formula; system; functional; remark; isotropic hf interaction constant a of ⁶⁹Ga [MHz]; ⁶⁹Ga anisotropic hyperfine parameter b (A∥ = a + 2b) [MHz]
gallium nitride; P-for-N substitution neighboring a P-for-N substitution, charge +1, spin 1/2, about Cs symmetry, nucleus: Ga with 3 N at 1.92 to 1.93 Å and 1 P at 2.23 Å, 2.23 Å from the atom with the most spin, mean of 2 alike; DD-PBE0 on HSE06 geometries; "this charge is never the stable one; the isotropic part lacks core polarization"; -26.0; -1.20